[BLYP] TaNbCN (P21/m): calculated VBM–CBM gap = 0.00 eV